Computed values

r2SCAN with HSE06 band edges gives In-site Mg in monoclinic ordered In₁.₇₅Ga₀.₂₅O₃ (C2/c) (4a site (0, 0, 0), most favorable growth conditions for the defect) (remark: further charges may be stable) a formation energy with Fermi level in mid gap of 1.73 eV.
r2SCAN+U predicts that the (101̄0) face of rhombohedral La₇Mo₇O₃₀ (R3̄) (terminated by 2 O (out of 5 O), with 2 O (out of 3 O), La (out of LaO), LaO, Mo, Mo (out of MoO), O, O (out of MoO), O (out of LaO), O, O (out of 3 O), 2 O, 3 O (out of 5 O) and LaMo beneath, from the bulk band edges) has an electron affinity of 4.02 eV.
r2SCAN+rVV10 with HSE06 band edges predicts that Cd-site In in wurtzite cadmium telluride (P6₃mc) (under the most favorable growth conditions for the defect) (remark: further charges may be stable) has a formation energy with Fermi level at valence band top (charge +1) of -0.76 eV and a formation energy with Fermi level at valence band top (charge -1) of 2.42 eV.
r2SCAN meta-GGA predicts that the (101) face of tetragonal Sc₄BBi₂ (I4/mmm) (terminated by a half-occupied layer of Bi, with Sc beneath) has a mean surface energy of 1.14 J/m² and a mean tensile surface stress averaged over directions of 0.9 N/m.
r2SCAN+rVV10 gives the (010) face of triclinic AsTeS₂ (P1) (S-terminated, with Te beneath, from the bulk band edges) an electron affinity of 3.98 eV.
r2SCAN+U+rVV10 predicts that PaTiCl6 (C2/m) has a magnetisation of 0.16 T.
r2SCAN meta-GGA predicts that a neutral O-site vacancy in CaFe2O4-type BaLa₂O₄ (4c site (0.37, 0.25, 0.52), under O-rich conditions) has a formation energy of 6.70 eV.
r2SCAN meta-GGA gives the (111) face of orthorhombic Mg₂(BO₃)F (Pnma) (Mg-terminated, with OF beneath) a surface energy of 1.17 J/m².
HSE06 hybrid DFT predicts that the (101) face of tetragonal Ti₂Pt₂GaBi (I4̄2d) (terminated by a half-occupied layer of Pt, with TiBi beneath, from the bulk band edges) has an electron affinity of 3.36 eV.
r2SCAN meta-GGA predicts that orthorhombic BaSr₂FeO₅ (Immm) has an energy above hull of 45 meV/atom, a cohesive energy of 5.27 eV/atom and a density of 5.58 g/cm³.
r2SCAN+rVV10 gives the (0001) face of rhombohedral Ca₃Bi₂Te₆ (R3̄m) (Te-terminated, with Bi beneath) an outer atoms move out from slab middle (Te) of -0.02 Å.
r2SCAN+rVV10 with HSE06 band edges predicts that a Se interstitial in orthorhombic ordered CdSe₀.₇₅S₀.₂₅ (Pmn2₁) (under the most favorable growth conditions for the defect) has a formation energy with Fermi level in mid gap of 1.40 eV.
HSE06 hybrid DFT predicts that a random alloy of Ba₂Sn₀.₁₁₁Zr₀.₈₈₉O₄ (I4/mmm) has a calculated band gap of 4.82 eV.
HSE06 hybrid DFT predicts that the (201) face of β-zirconium oxide phosphate (terminated by O (out of ZrO), with 2 O, OP, Zr (out of ZrO) and O beneath, from the bulk band edges) has an electron affinity of 3.39 eV.
r2SCAN meta-GGA gives the (001) face of orthorhombic Mn₂B₃ (Cmcm) (Mn₂B₃-terminated, with Mn₂B₃ beneath) a work function of 5.01 eV.
r2SCAN with HSE06 band edges predicts that a F-site vacancy in rhombohedral rhodium trifluoride (R3̄c) (under the most favorable growth conditions for the defect) has a formation energy with Fermi level at valence band top (charge +1) of 0.90 eV, a formation energy with Fermi level at valence band top (charge 0) of 1.92 eV and a formation energy with Fermi level at valence band top (charge -1) of 3.87 eV.
r2SCAN meta-GGA predicts that the (001) face of monoclinic Ba₆Si₂O (P2₁/c) (terminated by a half-occupied layer of O, with 2 Ba beneath) has an outer atoms move out from slab middle (O) of -0.61 Å.
HSE06 hybrid DFT predicts that W-site Ni in rhombohedral Na₃Ag₃W₂O₆F₆ (R3̄) has a transition level above valence band (+1/0) of 0.44 eV, a transition level below conduction band (+1/0) of 3.58 eV, a transition level above valence band (0/-1) of 1.24 eV, a transition level below conduction band (0/-1) of 2.78 eV, a transition level above valence band (-1/-2) of 2.04 eV and a transition level below conduction band (-1/-2) of 1.98 eV.
r2SCAN with HSE06 band edges gives Cu on In's site in CuAu-ordered CuInS2 (P-4m2) (in the growth that favours it most) (remark: further charges may be stable) a formation energy with Fermi level at valence band top (charge 0) of 0.81 eV and a formation energy with Fermi level at valence band top (charge -2) of 2.14 eV.
r2SCAN with HSE06 band edges predicts that F on S's site in Cd4BeS5 (I-4) (site 8g at 0.08 0.82 0.79, in the growth that favours it most) (remark: further charges may be stable) has a formation energy with Fermi level at valence band top (charge +1) of -0.09 eV and a formation energy with Fermi level at valence band top (charge -1) of 3.78 eV.
r2SCAN meta-GGA predicts that the (001) face of monoclinic YGaO₃ (C2/c) (O-terminated, with O and O beneath) has a surface energy of 1.22 J/m².
r2SCAN with HSE06 band edges gives a N-site vacancy in tetragonal ordered In₀.₅Ga₀.₅N (I4̄2d) (remark: further charges may be stable) a zero phonon line (electron capture at charge +2) of 1.19 eV, a relaxation energy (electron capture at charge +2) of 0.52 eV, a mean phonon energy (electron capture at charge +2) of 32 meV, a lower bound on the Huang Rhys factor (electron capture at charge +2) of 16.0, a classical barrier to nonradiative capture (electron capture at charge +2) of 0.21 eV and an emission peak if radiative (electron capture at charge +2) of 0.67 eV.
r2SCAN meta-GGA predicts that the (001) face of orthorhombic ScPtGe (Pnma) (Sc-terminated, with PtGe beneath) has a tensile surface stress averaged over directions of 1.0 N/m.
r2SCAN+rVV10 predicts that the (112̄0) face of rhombohedral potassium tetrabromogallate (R3c) (terminated by 2 Br, with Br beneath, from the bulk band edges) has an electron affinity of 3.34 eV.